First-principles data

When Mg$_{3}$TiNi$_{2}$ (111) [#227] is calculated with r²SCAN (remark: on (111), next to Mg and Ti), the DFT-r2SCAN energy of side-by-side CH$_{4}$ dissociation products is -1.43 eV.